DFT results

Calculations on the reaction F* + Hf(MeCp)2Me(OMe) → Me* + Hf(MeCp)2F(OMe) (Hf(MeCp)2Me(OMe) = methoxo(methyl)bis(methylcyclopentadienyl)hafnium) on amorphous SiO2 with 4.1 F per nm² (1.45 nm² cell) with r2SCAN+rVV10 (remark: this method missed its lab check on barriers; a lower path may exist; one patch of a glass that a learned potential made; the adsorbed molecule has a nearly broken bond; the slab has a lower form) yield an activation energy from the adsorbed state of 1.25 eV.
With optB88-vdW//r2SCAN+rVV10, we obtain for the reaction Mo(CO)5* + H2 → Mo(CO)5(H2) (which leaves the surface) on wurtzite CoO(0001) with 5.7 bridging OH per nm² (a model of cobalt's native oxide), carrying the product of Mo(CO)6 → Mo(CO)5* + CO (surface cell area 1.40 nm²) (remark: not checked against measurements; this method nearly closes the oxide's gap) an activation energy from the adsorbed state of 0.77 eV, an apparent activation energy relative to the separated reactants of 0.66 eV, an energy change of reaction from isolated reactants to adsorbed products of 0.31 eV, an energy of the separated products relative to the separated reactants of 0.87 eV and a byproduct desorption energy, E_des of 0.56 eV.
Calculations on the reaction InMe3 → C3H8In* + H* (by C-H scission, on the surface's metal atoms; InMe3 = trimethylindium) at a full inhibitor layer of butanethiol (bound by BuSH → C4H9S* + ½ H2; 5.6 per nm²), less one molecule per cell, on bare TiN(100) (1.78 nm² cell) with optB88-vdW//r2SCAN+rVV10 (remark: not checked against measurements; from a constrained structure, not a true saddle; its electronic state is in doubt; the reference layer relaxed to a lower form) yield an activation energy from the adsorbed state of 2.70 eV.
Calculations on the reaction N-H* + Cu(hfac)2 → N-Cu(hfac)* + Hhfac (Cu(hfac)2 = bis(hexafluoroacetylacetonato)copper) on a-Si3N4 with 4.3 NH2/nm² and 4.3 NH/nm² (surface cell area 2.33 nm²) with rev-vdW-DF2//r2SCAN+rVV10 (remark: r2SCAN+rVV10 missed its lab check on barriers; a lower, reacted state exists; an unconfirmed saddle; its edge-sharing tetrahedra may be unusually reactive; one patch of a glass that a learned potential made; the saddle may be that of another motion; the slab has a lower form) yield an activation energy from the adsorbed state of 1.05 eV.
Calculations on the reaction Si-H* + Hf(MeCp)2Me(OMe) → Si-Hf(MeCp)2Me* + MeOH (Hf(MeCp)2Me(OMe) = methoxo(methyl)bis(methylcyclopentadienyl)hafnium) on H-passivated Si(110) with a single H bonded to every outermost Si atom (surface cell area 1.25 nm²) with optB88-vdW//r2SCAN+rVV10 (remark: r2SCAN+rVV10 missed its lab check on barriers; a lower path may exist; the saddle may be that of another motion) yield an activation energy from the adsorbed state of 2.27 eV and an apparent activation energy relative to the separated reactants of 1.46 eV.
With r2SCAN+rVV10, we obtain for the reaction Cu(hfac)2 → Cu(hfac)* + hfac* (Cu(hfac)2 = bis(hexafluoroacetylacetonato)copper) on bare (0001) face of ruthenium (surface cell area 1.57 nm²) (remark: this method missed its lab check on barriers; a higher saddle may lie on the way; an unconfirmed saddle; crowded by its periodic images; the adsorbed molecule has a nearly broken bond) an activation energy from the adsorbed state of 1.01 eV.
Calculations on the reaction Si-H* + HfCp(NMe2)3 → Si-Hf(C5H5)(NMe2)2* + HNMe2 (HfCp(NMe2)3 = (cyclopentadienyl)tris(dimethylamido)hafnium) on 4H-SiC(0001) slab with every top-layer silicon atom terminated by one hydrogen atom (surface cell area 0.98 nm²) with r2SCAN+rVV10 (remark: this method missed its lab check on barriers; from a constrained structure, not a true saddle; on the hexagonally stacked one of this polytype's two terraces) yield an activation energy from the adsorbed state of 1.80 eV and an apparent activation energy relative to the separated reactants of 1.20 eV.
With HSE06-D3(BJ)//r2SCAN+rVV10, we obtain for the reaction C3H4F3S* → C3H3F3 + S* + H* at a full inhibitor layer of CF3C2H4SH (bound by CF3C2H4SH + OH* → C3H4SF3* + H2O; 3.3 per nm²) on amorphous HfO2 with 6.7 OH/nm² (surface cell area 1.19 nm²) (remark: r2SCAN+rVV10 missed its lab check on layers' densities and losses; one patch of a glass that a learned potential made) an activation barrier of 2.06 eV, a reaction energy with products adsorbed of 1.43 eV, a ΔEr (gaseous product desorbed) of 2.02 eV and a byproduct desorption energy, E_des of 0.59 eV.